First-principles data

At the DFT (r2SCAN) level, ordered ZnSiSb₀.₅As₁.₅(111̄) [C2] (SiAs termination above ZnAs, from the bulk band edges) shows an EA of 4.0 eV.
According to hybrid DFT (HSE06), S_B in Cu₂GaBS₄ [I4̄] has a charge-state transition level (+/0) referenced to the VBM of 0.37 eV, a charge-state transition level (+/0) under the CBM of 2.71 eV, a charge-state transition level (0/-) referenced to the VBM of 0.99 eV, a charge-state transition level (0/-) under the CBM of 2.09 eV, a charge-state transition level (-/2-) referenced to the VBM of 1.63 eV and a charge-state transition level (-/2-) under the CBM of 1.45 eV.
According to r2SCAN+rVV10 with HSE06 band edges, AgGaP2Se6 [P-31c] has a p-type pinning energy E_pin(p) − E_VBM of -0.10 eV and an E_C − E_F at the n-type dopability limit of 0.32 eV.
At the DFT (r2SCAN) level, Ruddlesden–Popper Ba₃Zr₂O₇(112) (Ba (out of BaO) termination above O (out of BaO) and 2 O) shows a Δz of surface Ba (positive away from the slab center) of -0.33 Å.